First-principles data

1. amorphous As2Se3, reaction As-Se + HCl → As-Cl + H-Se of one molecule with one As-Se bond, at one 2.42 Å bond picked as typical, with the attacked As bonded to 3 Se, and the leaving Se to 2 As at an angle of 100° to the bond: transition-state theory on r2SCAN+rVV10 (remark: not checked against measurements; a learned potential made the glass; a higher saddle may lie on the way; no tunnelling or back reaction) log10 of the prefactor in s⁻¹ (including the zero-point term, 25 °C) 12.7, log10 of the rate constant in s⁻¹ (once the molecule is beside the bond, 400 °C) 9.8, log10 of the rate per bond in s⁻¹ (in equilibrium with the gas at 1 bar, 400 °C) -4.0, log10 of the prefactor in s⁻¹ (including the zero-point term, 400 °C) 12.7, log10 of the rate constant in s⁻¹ (once the molecule is beside the bond, 900 °C) 11.1, log10 of the rate per bond in s⁻¹ (in equilibrium with the gas at 1 bar, 900 °C) 0.0
2. vitreous WO₃, reaction W-O + HCl → W-Cl + H-O of one molecule with one W-O bond, one representative site, d(W–O) = 1.93 Å, ∠W–O–W = 109°, attacked W bound to 6 O, leaving O to 2 W: transition-state theory on r2SCAN+rVV10 (remark: not checked against measurements; a learned potential made the glass; its cells are open ones, with large voids; the attacked bond doesn't fully break; no tunnelling or back reaction) log10 of the prefactor in s⁻¹ (including the zero-point term, 25 °C) 12.3, log10 of the prefactor in s⁻¹ (including the zero-point term, 400 °C) 11.8, log10 of the prefactor in s⁻¹ (including the zero-point term, 900 °C) 11.7
3. vitreous Ga₂O₃, reaction Ga-O + NH3 → Ga-NH2 + H-O of one molecule with one Ga-O bond, scission of a representative 1.88 Å bond, with 4 O around the attacked gallium and 3 Ga around the leaving oxygen, whose other bonds lie 123° and 136° from it: transition-state theory on r2SCAN+rVV10 (remark: not checked against measurements; a learned potential made the glass; other bonds change too; includes the molecule's move from another atom, where it may react more easily; the attacked bond doesn't fully break; no tunnelling or back reaction) log10 of the prefactor in s⁻¹ (including the zero-point term, 25 °C) 15.5, log10 of the prefactor in s⁻¹ (including the zero-point term, 400 °C) 14.3, log10 of the prefactor in s⁻¹ (including the zero-point term, 900 °C) 13.9
4. vitreous GeSe, reaction Ge-Ge + H2 → Ge-H + H-Ge of one molecule with one Ge-Ge bond, for one 2.72 Å bond taken as typical, between an attacked Ge with 2 Se and 1 Ge nearest neighbours and a leaving Ge with 2 Se and 2 Ge at 114°, 115° and 127° to the bond: transition-state theory on r2SCAN+rVV10 (remark: not checked against measurements; a learned potential made the glass; no tunnelling or back reaction) log10 of the prefactor in s⁻¹ (including the zero-point term, 25 °C) 13.0, log10 of the rate constant in s⁻¹ (once the molecule is beside the bond, 400 °C) 3.5, log10 of the rate per bond in s⁻¹ (in equilibrium with the gas at 1 bar, 400 °C) -2.2, log10 of the prefactor in s⁻¹ (including the zero-point term, 400 °C) 12.1, log10 of the rate constant in s⁻¹ (once the molecule is beside the bond, 900 °C) 6.8, log10 of the rate per bond in s⁻¹ (in equilibrium with the gas at 1 bar, 900 °C) 1.4
5. hydrogenated amorphous carbon (a-C:H) with 36% H (modelled as C96H54), reaction C=C + NH3 → C(NH2)-CH of one molecule with one C=C bond, at one 1.32 Å bond picked as typical, with the attacked C bonded to 3 C, and the double bond's other C to 3 C at angles of 116° and 126° to the bond: transition-state theory on r2SCAN+rVV10 (remark: not checked against measurements; the glass is a bond-switching model; no tunnelling or back reaction) log10 of the prefactor in s⁻¹ (including the zero-point term, 25 °C) 12.7, log10 of the rate constant in s⁻¹ (once the molecule is beside the bond, 400 °C) -14.9, log10 of the rate per bond in s⁻¹ (in equilibrium with the gas at 1 bar, 400 °C) -18.1, log10 of the prefactor in s⁻¹ (including the zero-point term, 400 °C) 11.7, log10 of the rate constant in s⁻¹ (once the molecule is beside the bond, 900 °C) -3.9, log10 of the rate per bond in s⁻¹ (in equilibrium with the gas at 1 bar, 900 °C) -8.1
6. BPSG with an atomic ratio B:P:Si = 3:2:14 (modeled as Si₂₈B₆P₄O₇₅), reaction P-O + HCl → P-Cl + H-O of one molecule with one P-O bond, at one 1.57 Å bond of the attacked PO4 unit, selected for low transition-state energy, the leaving O bridging 1 P and 1 Si at an angle of 151°: transition-state theory on r2SCAN+rVV10 (remark: not checked against measurements; the glass is a bond-switching model; other bonds change too; the highest of 3 saddles; no tunnelling or back reaction) log10 of the prefactor in s⁻¹ (including the zero-point term, 25 °C) 11.7, log10 of the prefactor in s⁻¹ (including the zero-point term, 400 °C) 12.0, log10 of the prefactor in s⁻¹ (including the zero-point term, 900 °C) 12.1